First-principles data

1. GaKP₂S₇ (space group C2): r²SCAN nearest-neighbour P–S distance 2.01 Å, nearest-neighbour Ga–S distance 2.44 Å, nearest-neighbour K–S distance 3.38 Å
2. IO₆SrTl (space group P312): r²SCAN nearest-neighbour I–O distance 1.89 Å, nearest-neighbour Tl–O distance 2.25 Å, nearest-neighbour Sr–O distance 2.55 Å